First-principles data

| crystal | system | theory | remark | result |
|---|---|---|---|---|
| TiO2 with a rutile-type crystal structure | (101) film strained by 50% of its lattice mismatch with WO2, P1 phase | r2SCAN+rVV10 | not checked against measurements; its symmetry isn't settled | oxygen character of the valence-band-edge states 0.95; titanium character of the valence-band-edge states 0.05; CBM Ti fraction 0.96 |
| amorphous SiO2 structure of typical density obtained via bond-switching moves | one CH4 molecule, at rest in the lowest-energy site of one cell, centered 3.34 Å from the nearest atom of the pristine glass, shortest contact H–O 2.93 Å | r2SCAN+rVV10 | the glass is a bond-switching model | highest harmonic vibrational wavenumber of the guest in the rigid glass 3130 1/cm; 2nd highest harmonic frequency of the guest (host atoms fixed) 3130 1/cm; 3rd highest harmonic eigenfrequency of the guest with the glass immobilised 3110 1/cm; 4th highest harmonic frequency of the guest (host atoms fixed) 3000 1/cm; 5th highest harmonic frequency of the guest (host atoms fixed) 1540 1/cm; 6th highest harmonic frequency of the guest (host atoms fixed) 1540 1/cm |
| reduced-density amorphous InGaZnO4 (ρ = 5.24 g cm⁻³) | Ga atom (neighbours O at 1.82, 1.84 and 1.86 Å; nearest metal Zn at 3.13 Å; 1.84 Å from the defect) with the most spin in its sphere at an O vacancy (charge +1; the missing O was bonded to 1 Ga and 2 Zn; nearest metals Ga at 1.8 Å, Zn at 2.0 Å, Zn at 2.2 Å, Zn at 3.0 Å and Ga at 3.6 Å) | LAK on r2SCAN geometries | not checked against measurements; a learned potential made the glass; the isotropic part lacks core polarization; this form is never the stable one in HSE06 | isotropic average Tr(A)/3 of the ⁶⁹Ga hyperfine tensor 1348 MHz; ⁶⁹Ga principal HFCC (smallest in magnitude) 1287 MHz; gallium-69 principal hyperfine parameter A of intermediate magnitude 1291 MHz; ⁶⁹Ga hyperfine tensor eigenvalue of greatest magnitude 1466 MHz |
| adsorbate-free Rh(111) | Mo atom (in ClMoO2; bonded to 2 O and Cl, and to Rh of the surface) of the adsorbed product of the step MoO2Cl2 → MoO2Cl* + Cl*, 1.01 nm⁻² coverage | PBEsol ΔSCF on r2SCAN+rVV10 geometries | its lab check passed, but had no case like this; its calibration, in a metal, may not carry over; the product may have lower forms; less sure for a transition metal in a compound | binding energy E_b of the molybdenum 3d5/2 level with respect to the Fermi energy after calibration to one experimental line 229.38 eV |
| reaction Cu(iPr-amd)* + O* → Cu* + CH3CH(CH3)NC(CH3)(O)NCH(CH3)CH3* on Cu(111) | iPr-amd: N,N'-diisopropylacetamidinate | harmonic transition-state theory on optB88-vdW//rev-vdW-DF2 | the same calculation in rev-vdW-DF2 missed its lab check on barriers | log10 of the forward rate constant in s⁻¹ at 200 °C, per site at unit coverages -5.1; log10 of the forward rate constant in s⁻¹ at 300 °C, per site at unit coverages -2.1; log10 of the forward rate constant in s⁻¹ at 400 °C, per site at unit coverages 0.0; base-10 logarithm of the per-site reverse rate constant in s⁻¹ at 300 °C and unit coverages 11.9 |
| SiF4 adsorbed on bare Si0.5Ge0.5(100), with buckled dimers (p(2×2)) | coverage 0.82 per nm², intact | HSE06-D3//r2SCAN+rVV10 | the same calculation in r2SCAN+rVV10 missed its lab check; one random arrangement of the alloy; at best metastable, as a reacted form is lower in r2SCAN+rVV10 | energy of adsorption, negative when adsorption is favorable -0.37 eV |
| N at the coincidence interface of Cu(111) with bcc Ta(110) | areal solute density 1/0.78 nm⁻², commensurate 14:10 surface cells, θ = 10.2°, ε(Ta) = 3.1%, -2.7% | RPBE | the same calculation in r2SCAN missed its lab check; an idealized interface, with no sites tried inside the Ta; the conductor would break within itself first | change in Griffith work of interfacial separation per solute atom (Rice-Wang, negative if embrittling), solute on the copper fracture surface 3.69 eV |
| the Al adatom on Al-terminated D022 Al3Ta(001) | ideal cut, lowest-energy termination | GGA-PBEsol | not checked against measurements; this ideal face wouldn't be stable in equilibrium | effective formation energy for the stoichiometric composition of the bulk at 300 °C, relative to that bulk 0.10 eV |
| reaction TiCpCl3* → Ti(cyclo[CCHCHCHCH])Cl3* + H* on Si-terminated C49-TiSi2(021) (axes a < c < b) | - | optB88-vdW//rev-vdW-DF2 | the same calculation in rev-vdW-DF2 missed its lab check; further bonds break past the saddle | barrier height from the adsorbed reactant to the transition state 0.91 eV; E_TS − E(gas-phase reactant) 0.37 eV |
| aqueous conversion of [Cu(H2NSO3)(H2O)3] (roughly tetrahedral, singlet, ligand bound by 1 amide N) to [Cu(H2NSO3)(H2O)] (linear, singlet, ligand bound by 1 amide N) | balanced by liquid water; ligand, in any protonation state: sulfamate | ωB97M-V/SMD//B3LYP-D4 with no outer waters | not checked against measurements | ΔG°(25 °C) -5.7 kJ/mol |
| gas-phase dissociative electron attachment e⁻ + Al(iPr)Cl → AlCl + iPr⁻ | - | CCSD(T)//ωB97X-D3(BJ) | not checked against measurements | thermochemical onset at 0 K 1.27 eV |
| Si–O bond cleavage in SiF3-OH via acid hydrolysis with H3O⁺ in water | 3 additional explicit water molecules, 1 M etchant, associative mechanism | ωB97M-V/SMD//B3LYP-D4 | this method missed its lab check; probably too high, as the hydronium must stay beside the bond | Δ‡G at 25 °C (greatest increase from the reactants or any preceding local minimum) 70.3 kJ/mol; decadic logarithm of the Eyring–Polanyi rate per bond in s⁻¹ at 25 °C with etchant at 1 mol dm⁻³ 0.5; Eyring log(k_2/M⁻¹ s⁻¹) per bond at 25 °C and infinite dilution 0.5 |